Calculated properties

| crystal | symmetry | theory | result |
|---|---|---|---|
| Np$_3$TlK$_4$O$_{12}$ | Im-3m | r2SCAN+U | average volume of potassium atoms by Bader partitioning 18.7 Å^3; average volume of thallium atoms by Bader partitioning 18.8 Å^3; average volume of neptunium atoms by Bader partitioning 14.1 Å^3; average volume of oxygen atoms by Bader partitioning 15.2 Å^3 |
| Cu$_2$Pd$_9$Mo | P4/mmm | r2SCAN | average volume of molybdenum atoms by Bader partitioning 13.1 Å^3; average volume of palladium atoms by Bader partitioning 15.2 Å^3; average volume of copper atoms by Bader partitioning 11.5 Å^3 |
| LiC$_5$H$_3$O$_4$N$_2$·H$_2$O | P1 | r2SCAN+rVV10 | average volume of lithium atoms by Bader partitioning 3.0 Å^3; average volume of carbon atoms by Bader partitioning 6.7 Å^3; average volume of oxygen atoms by Bader partitioning 17.4 Å^3; average volume of nitrogen atoms by Bader partitioning 13.0 Å^3; average volume of hydrogen atoms by Bader partitioning 2.9 Å^3 |
| SnGa$_3$Rh$_4$La$_2$ | P-4m2 | r2SCAN | average volume of lanthanum atoms by Bader partitioning 21.4 Å^3; average volume of rhodium atoms by Bader partitioning 21.7 Å^3; average volume of gallium atoms by Bader partitioning 15.3 Å^3; average volume of tin atoms by Bader partitioning 20.1 Å^3 |
| La2Pt3AuSi4 | P-4m2 | r2SCAN | average volume of lanthanum atoms by Bader partitioning 20.2 Å^3; average volume of platinum atoms by Bader partitioning 23.7 Å^3; average volume of gold atoms by Bader partitioning 21.6 Å^3; average volume of silicon atoms by Bader partitioning 13.2 Å^3 |
| RuNi$_3$Y$_4$Si$_4$ | P-4m2 | r2SCAN | average volume of yttrium atoms by Bader partitioning 16.8 Å^3; average volume of nickel atoms by Bader partitioning 13.7 Å^3; average volume of ruthenium atoms by Bader partitioning 19.1 Å^3; average volume of silicon atoms by Bader partitioning 21.9 Å^3 |
| CeCo2CmO6 | P21 | r2SCAN+U | average volume of cerium atoms by Bader partitioning 14.9 Å^3; average volume of cobalt atoms by Bader partitioning 8.0 Å^3; average QTAIM atomic volume of Cm 16.0 Å^3; average volume of oxygen atoms by Bader partitioning 11.7 Å^3 |
| ZnPt$_3$Rh | Cmcm | r2SCAN | average volume of rhodium atoms by Bader partitioning 14.2 Å^3; average volume of platinum atoms by Bader partitioning 16.3 Å^3; average volume of zinc atoms by Bader partitioning 9.8 Å^3 |
| SnPt$_2$Hf$_2$ | P4/mbm | r2SCAN | average volume of hafnium atoms by Bader partitioning 13.2 Å^3; average volume of platinum atoms by Bader partitioning 23.3 Å^3; average volume of tin atoms by Bader partitioning 22.9 Å^3 |
| Ga$_2$ZnAu$_2$Sr | P-3m1 | r2SCAN | average volume of strontium atoms by Bader partitioning 19.9 Å^3; average volume of gold atoms by Bader partitioning 26.8 Å^3; average volume of zinc atoms by Bader partitioning 13.7 Å^3; average volume of gallium atoms by Bader partitioning 18.5 Å^3 |
| Sn$_2$Ag | I4/mmm | r2SCAN | average volume of silver atoms by Bader partitioning 20.1 Å^3; average volume of tin atoms by Bader partitioning 25.5 Å^3 |
| ScYP | I4/mmm | r2SCAN | average volume of yttrium atoms by Bader partitioning 17.7 Å^3; average volume of scandium atoms by Bader partitioning 13.8 Å^3; average volume of phosphorus atoms by Bader partitioning 30.2 Å^3 |
| Ga$_2$Cu$_5$La | Immm | r2SCAN | average volume of lanthanum atoms by Bader partitioning 21.6 Å^3; average volume of copper atoms by Bader partitioning 14.9 Å^3; average volume of gallium atoms by Bader partitioning 16.4 Å^3 |
| GaIr$_2$La$_2$ | C2/c | r2SCAN | average volume of lanthanum atoms by Bader partitioning 21.6 Å^3; average volume of iridium atoms by Bader partitioning 24.7 Å^3; average volume of gallium atoms by Bader partitioning 18.4 Å^3 |
| C$_{17}$H$_{18}$O$_2$ | P2$_1$ | r2SCAN+rVV10 | average volume of carbon atoms by Bader partitioning 9.4 Å^3; average volume of hydrogen atoms by Bader partitioning 6.8 Å^3; average volume of oxygen atoms by Bader partitioning 19.5 Å^3 |
| Pd$_2$Ni$_2$Ti$_2$ZrAs$_4$ | Pm | r2SCAN | average volume of zirconium atoms by Bader partitioning 13.3 Å^3; average volume of titanium atoms by Bader partitioning 10.6 Å^3; average volume of nickel atoms by Bader partitioning 12.8 Å^3; average volume of palladium atoms by Bader partitioning 18.4 Å^3; average volume of arsenic atoms by Bader partitioning 20.3 Å^3 |
| Cr$_3$Nb$_2$Si$_3$ | Amm2 | r2SCAN | average volume of niobium atoms by Bader partitioning 15.0 Å^3; average volume of chromium atoms by Bader partitioning 11.1 Å^3; average volume of silicon atoms by Bader partitioning 16.0 Å^3 |
| GaMgSc$_2$ | Fm-3m | r2SCAN | average volume of scandium atoms by Bader partitioning 14.3 Å^3; average volume of magnesium atoms by Bader partitioning 12.3 Å^3; average volume of gallium atoms by Bader partitioning 39.9 Å^3 |
| SrCoN | Pnma | r2SCAN | average volume of strontium atoms by Bader partitioning 19.3 Å^3; average volume of cobalt atoms by Bader partitioning 18.9 Å^3; average volume of nitrogen atoms by Bader partitioning 16.5 Å^3 |
| ZrMgGe | Pnma | r2SCAN | average volume of magnesium atoms by Bader partitioning 5.9 Å^3; average volume of zirconium atoms by Bader partitioning 18.5 Å^3; average volume of germanium atoms by Bader partitioning 32.4 Å^3 |
| Na$_2$GeSiS$_4$ | Pmn2$_1$ | r2SCAN | average volume of sodium atoms by Bader partitioning 9.9 Å^3; average volume of germanium atoms by Bader partitioning 24.4 Å^3; average volume of silicon atoms by Bader partitioning 6.0 Å^3; average volume of sulfur atoms by Bader partitioning 35.1 Å^3 |
| Zn$_2$OS | I-42d | r2SCAN | average volume of zinc atoms by Bader partitioning 11.7 Å^3; average volume of oxygen atoms by Bader partitioning 13.5 Å^3; average volume of sulfur atoms by Bader partitioning 24.0 Å^3 |
| Ta3RuB7 | Cmcm | r2SCAN | average volume of tantalum atoms by Bader partitioning 11.9 Å^3; average volume of ruthenium atoms by Bader partitioning 12.2 Å^3; average volume of boron atoms by Bader partitioning 7.9 Å^3 |
| Co1 Na3 O3 | P-1, triclinic | r2SCAN+U | average volume of sodium atoms by Bader partitioning 8.9 Å^3; average volume of cobalt atoms by Bader partitioning 11.4 Å^3; average volume of oxygen atoms by Bader partitioning 19.0 Å^3 |